{"formula": "tetragonal K2RbS4W", "sg": "I-42m, #121", "xc": "DFT-LDA", "remark": "doubtful: the cell and its end members may not have kept one structure", "mixing enthalpy with respect to I-43m K3WS4 and I-43m Rb3WS4 [meV atom⁻¹]": 0.532}